Computed values

Task: estimate the r2SCAN with hybrid band edges result for an amorphous BScO3/4H-SiC gate stack (remark: a learned potential made the glass).
Answer: valence band discontinuity ΔEv (positive if higher in 4H-SiC) 2.80 eV

Q: What does r2SCAN+rVV10 give for a Ru7B3 (0001) [P6_3mc]/Cu (111) [Fm-3m] junction?
A: The work of separation is 3.82 J/m^2, the minimum distance across the interface d_min is 2.46 Å and the CPD is -0.239 eV.

Q: What does r²SCAN give for amorphous SiO2/HfO2 with an oxide layer of Ga (remark: a learned potential made the glass)?
A: The added stack thickness Δt is 2.05 Å and the energy per cation with respect to the bulk crystalline oxide is 0.316 eV.

Task: estimate the r2SCAN+rVV10 result for a Ba2HfS4 (001) [I4/mmm]/Al2O3 (01-12) [R-3c] junction.
Answer: work of separation 1.08 J/m^2, minimum distance across the interface d_min 2.50 Å and potential step due to the interface dipole -1.21 eV

Task: estimate the r2SCAN+rVV10 with HSE06 band edges result for a bilayer with PtS2 on top of WTe2.
Answer: conduction band discontinuity ΔEc (positive if higher in PtS2) -0.536 eV

Task: estimate the a dielectric-dependent hybrid + SOC result for KTaO3/KNb0.75Sb0.25O3 on SrTiO3(001) (remark: this method failed a lab check: barrier for electrons).
Answer: conduction band discontinuity ΔEc (positive if higher in KNb0.75Sb0.25O3) -0.594 eV

Task: estimate the r2SCAN+rVV10 with HSE06 band edges result for the Ru (0001)/Nb2O5 (110) interface.
Answer: φBn 0.969 eV

Q: What does r2SCAN+rVV10 with HSE06 band edges give for P42/mnm TiO2(100) on P42/mnm SnO2(101)?
A: The valence band discontinuity ΔEv (positive if higher in TiO2) is 0.376 eV and the conduction band discontinuity ΔEc (positive if higher in TiO2) is 0.898 eV.

Task: estimate the r2SCAN+rVV10 with HSE06 band edges result for a Cu2ZnGeTe4 (001) [I-4]/PbS (100) [Fm-3m] stack.
Answer: valence band discontinuity ΔEv (positive if higher in Cu2ZnGeTe4) 0.215 eV and conduction band discontinuity ΔEc (positive if higher in Cu2ZnGeTe4) 0.161 eV

Q: What does r2SCAN+rVV10 with HSE06 band edges give for a Cs2PbCl6 (111) [Fm-3m]/GeSb2Te4 (0001) [R-3m] stack?
A: The valence band discontinuity ΔEv (positive if higher in Cs2PbCl6) is -2.41 eV and the conduction band discontinuity ΔEc (positive if higher in Cs2PbCl6) is -0.219 eV.

Task: estimate the r2SCAN+rVV10 with HSE06 band edges result for an Ag (110) [Fm-3m] contact on CdAs2 (110) [I4_122] (remark: this method failed a lab check: a barrier's change between two metals on one substrate).
Answer: φBn 0.207 eV and φBp 0.702 eV

Task: estimate the r²SCAN result for the amorphous Al2O3/W3Bi interface (remark: a learned potential made the glass; this method failed a lab check: effective work function on HfO₂).
Answer: EWF 4.14 eV

Q: What does r2SCAN+rVV10 give for an As2O5 (110) [P2_12_12_1]/Te2O5 (10-1) [P2_1] junction, fit 2?
A: The work of separation is 0.852 J/m^2, the minimum distance across the interface d_min is 1.73 Å and the potential step due to the interface dipole is 0.966 eV.

Q: What does r2SCAN+rVV10 with HSE06 band edges give for a ZnGeP2 (110) [I-42d]/CuGaSe2 (110) [I-42d] stack?
A: The valence band discontinuity ΔEv (positive if higher in ZnGeP2) is -0.0286 eV and the conduction band discontinuity ΔEc (positive if higher in ZnGeP2) is 0.475 eV.

Task: estimate the r2SCAN+rVV10 with HSE06 band edges result for a Ba2Bi2O5 (100) [P2_1/c]/AlN (10-10) [P6_3mc] stack.
Answer: valence band discontinuity ΔEv (positive if higher in Ba2Bi2O5) 0.0838 eV and conduction band discontinuity ΔEc (positive if higher in Ba2Bi2O5) -2.83 eV

Q: What does r2SCAN+rVV10 give for a Pb (100) [Fm-3m]/MgCN2 (01-12) [R-3m] junction?
A: The minimum distance across the interface d_min is 3.01 Å and the potential step due to the interface dipole is 0.329 eV.

Q: What does HSE06 + SOC give for In0.25Ga0.75As0.3125Sb0.6875/In0.25Al0.125Ga0.625As0.125Sb0.875, (001) orientation, at the in-plane lattice constant of InAs?
A: The conduction band discontinuity ΔEc (positive if higher in In0.25Al0.125Ga0.625As0.125Sb0.875) is 0.279 eV, the valence band discontinuity ΔEv (positive if higher in In0.25Ga0.75As0.3125Sb0.6875) is -0.0833 eV, the computed Eg(In0.25Ga0.75As0.3125Sb0.6875) is 0.336 eV and the computed Eg(In0.25Al0.125Ga0.625As0.125Sb0.875) is 0.532 eV.

Task: estimate the r2SCAN+rVV10 with HSE06 band edges result for Pbcn W2C(010) on C2/c Ta2O5(110) (remark: this method failed a lab check: a barrier's change between two metals on one substrate).
Answer: φBn 0.732 eV and φBp 3.95 eV

Q: What does r2SCAN+rVV10 give for Fm-3m Au(110) on P42/n Ag4SiO4(111)?
A: The minimum distance across the interface d_min is 2.33 Å and the potential step due to the interface dipole is -0.653 eV.

Task: estimate the r2SCAN+rVV10 result for a TiRu (111) [Pm-3m]/Sb2S3 (100) [Pnma] junction (remark: this method failed a lab check: work of separation).
Answer: work of separation 2.94 J/m^2

Q: What does r2SCAN+rVV10 give for an AlInP2 (100) [P-4m2] [zincblende (110)]/AlGaAs2 (100) [P-4m2] [zincblende (110)] junction?
A: The work of separation is 2.14 J/m^2, the minimum distance across the interface d_min is 2.36 Å and the potential step due to the interface dipole is 0.0821 eV.

Task: estimate the r2SCAN+rVV10 result for a Pt (111) [Fm-3m]/ScB2 (0001) [P6/mmm] junction.
Answer: work of separation 5.64 J/m^2, minimum distance across the interface d_min 2.52 Å and CPD 1.82 eV

Task: estimate the r2SCAN+rVV10 result for a NiO (100) [Fm-3m]/PbBrF (001) [P4/nmm] junction.
Answer: work of separation 0.418 J/m^2, minimum distance across the interface d_min 3.07 Å and potential step due to the interface dipole 0.390 eV

Task: estimate the r2SCAN+rVV10 result for a PbSe (110) [Fm-3m]/FeP2 (010) [Pnnm] junction, fit 2.
Answer: work of separation 0.644 J/m^2, minimum distance across the interface d_min 2.28 Å and potential step due to the interface dipole -1.04 eV

Q: What does r2SCAN+rVV10 give for a Ta3S2 (010) [Aem2]/Cu (100) [Fm-3m] junction, fit 3?
A: The work of separation is 1.08 J/m^2, the minimum distance across the interface d_min is 2.15 Å and the CPD is 0.285 eV.

Q: What does r2SCAN+rVV10 with HSE06 band edges give for an Al (100) [Fm-3m] contact on AgCu2PS4 (110) [Pmn2_1], fit 3 (remark: this method failed a lab check: a barrier's change between two metals on one substrate)?
A: The φBn is 1.40 eV and the φBp is 1.09 eV.

Task: estimate the r2SCAN+rVV10 result for a Li (110) [Im-3m]/Re (10-11) [P6_3/mmc] junction, fit 4.
Answer: work of separation 2.49 J/m^2, minimum distance across the interface d_min 2.70 Å and CPD -1.91 eV

Task: estimate the r2SCAN+rVV10 result for Fm-3m LiBr(100) on P21/c HfO2(10-1).
Answer: work of separation 0.735 J/m^2, minimum distance across the interface d_min 1.82 Å and potential step due to the interface dipole -0.182 eV

Q: What does r2SCAN+rVV10 give for Fm-3m HfO2(111) on I41/amd YVO4(100)?
A: The work of separation is 1.38 J/m^2, the minimum distance across the interface d_min is 2.10 Å and the potential step due to the interface dipole is -0.387 eV.

Q: What does r2SCAN+rVV10 give for a CoAl (100) [Pm-3m]/Cu (100) [Fm-3m] junction?
A: The work of separation is 3.88 J/m^2, the minimum distance across the interface d_min is 2.27 Å and the CPD is -0.322 eV.

Task: estimate the r2SCAN+rVV10 result for an Ag2BaSnS4 (001) [I222]/BiVO4 (11-1) [C2/c] junction.
Answer: work of separation 0.372 J/m^2, minimum distance across the interface d_min 2.46 Å and potential step due to the interface dipole 0.558 eV

Q: What does HSE06 with spin-orbit coupling where it matters, at 300 K give for InAlSe3 (P61)?
A: The electron density-of-states effective mass (HSE06) is 0.81 m₀.